PBEsol run on Mg-doped polar orthorhombic ZrO2 (Pca2₁) with Mg on 6.25% of cation sites and charge-compensating vacancies on 3.12% of O sites, σ = 0, Zr30Mg2O62 SQS (one configuration), monodomain, direction 1 = longest axis, direction 3 = +P defined from the fluorite structure (remark: not checked against measurements) finished: stiffness tensor element c11 = 315 GPa, stiffness tensor element c22 = 361 GPa, stiffness tensor element c33 = 365 GPa, stiffness tensor element c23 = 126 GPa, stiffness tensor element c13 = 99 GPa, stiffness tensor element c12 = 132 GPa
LAK run on YCuIn (P-62m), r2SCAN structure finished: average carrier speed at the Fermi level = 5.86 ×10⁵ m/s
HSE06 on r²SCAN geometries run on amorphous InGaZnO4 (a-InGaZnO4), In atom (bonded to 5 O; to 6 O without the defect; 2.44 Å from the defect) at an O vacancy (charge 0; the missing O was bonded to 2 In and 2 Zn; nearest metals In at 1.4 Å, Zn at 1.8 Å, In at 2.4 Å, Zn at 2.8 Å and In at 3.8 Å) (remark: such values missed their lab check, which had only other elements; a learned potential made the glass; the sign means little, as η is near 1) finished: ¹¹⁵In quadrupolar coupling constant C_Q = 220 MHz
transition-state theory on rev-vdW-DF2//r²SCAN+rVV10 run on bare tungsten(110), reaction Mo(NtBu)2(NMe2)2 → Mo(NtBu)(NMe2)2* + NtBu* (Mo(NtBu)2(NMe2)2 = bis(tert-butylimido)bis(dimethylamido)molybdenum) at a full inhibitor layer of pyridine (bound by pyridine → C5H4N* + ½ H2; 4.7 per nm²), surface cell area 1.48 nm², p = 10 Pa (remark: not checked against measurements; a surface atom is drawn up, over an unknown barrier; from a constrained structure, not a true saddle; with estimated vibrations) finished: log10 of the forward rate constant from the adsorbed state (s⁻¹) at 250 °C = -49.3
HSE06 on r²SCAN geometries run on amorphous In-Ga oxide (In:Ga = 1:5), In atom (bonded to 6 O at 2.07 to 2.28 Å), defect-free, quenched sample 1 (remark: such values missed their lab check, which had only other elements; a learned potential made the glass) finished: ¹¹⁵In quadrupolar coupling constant C_Q = -223 MHz
r²SCAN+rVV10//rev-vdW-DF2 run on CH3CH(CH3)CH2C(CH3)CH3* → CH3CH(CH3)CHC(CH3)CH3* + H* on Ru(10-15) (remark: the same calculation in rev-vdW-DF2 missed its lab check) finished: E_TS − E_IS, with the adsorbed reactant as initial state = 0.16 eV
ωB97M-V/SMD//B3LYP-D4 with no outer waters run on [Cr(C6H5N3)(H2O)5]3+ in water, octahedral, quartet, ligand bound by 1 ring N, protonated at ring N; ligand, in any protonation state: benzotriazole finished: Cr–N(ring) WBI = 0.43, lowest Wiberg index between chromium and an aqua ligand = 0.33, maximum chromium–water bond order (Wiberg) = 0.36
TASK run on O vacancy near the interface of HfO2/SiO2 on the Si(110) substrate, in the a-HfO2 film, 2.9 Å past its first interface with SiO2 (interface 2 of the stack), site's bonded neighbours: 4 Hf (remark: one site in one model; one charge is only metastable; the defect moves or rebonds away from this site; a nearby site is lower; a lower state of another sort isn't counted; a lower structure may be missing; the same calculation in HSE06 missed its lab check) finished: Fermi energy relative to the Si VBM at which charge states +2 and +1 are equally stable = 2.92 eV